Antimony substituting for niobium (Sb_{Nb}) in cubic NbZrBa2O6 [Fm-3m] (1 in 4) was studied in DFT (PBE), where its electronic DOS in a window of about ±0.4 eV centered on the Fermi energy equals 0.145 states/eV per atom.
Within r2SCAN meta-GGA, C substituting for N in HfTiN2 [P-3m1] (5.56% C) is found to have an electronic DOS in a window of about ±0.4 eV centered on the Fermi energy of 0.336 states/eV per atom.
Within DFT (PBE), nitrogen substituting for oxygen (N_{O}) (next to 1 Ir and 2 Ti) in orthorhombic IrTiO4 [Pmmm] (1 in 16) is found to have an electronic DOS in a window of about ±0.4 eV centered on the Fermi energy of 0.345 states/eV per atom.
Within vdW-DF-cx, monoclinic Pd5Co2Fe [Pm] is found to have an electronic DOS in a window of about ±0.4 eV centered on the Fermi energy of 1.000 states/eV per atom, a spin polarization near the Fermi level of -55.79 % and a maximum local spin moment of 3.057 μB.
Within r2SCAN meta-GGA, Ta substituting for W (site 3 of 3) in W3Mo2N5 [Cm] (11.1% Ta) is found to have an electronic DOS in a window of about ±0.4 eV centered on the Fermi energy of 0.494 states/eV per atom.
Within DFT-LDA, gallium substituting for rhodium (Ga_{Rh}) in B2 AlRh (1 in 16) is found to have an electronic DOS in a window of about ±0.4 eV centered on the Fermi energy of 0.375 states/eV per atom.
Within revPBE+U, monoclinic NbTiO4 [Cm] (remark: doubtful) is found to have an electronic DOS in a window of about ±0.4 eV centered on the Fermi energy of 0.359 states/eV per atom.
A neutral oxygen interstitial (O_{i}) in tetragonal CuBa2HgO4 [P4/mmm] (32-atom cell) was studied in DFT (PBE) (remark: doubtful), where its electronic DOS in a window of about ±0.4 eV centered on the Fermi energy equals 0.335 states/eV per atom.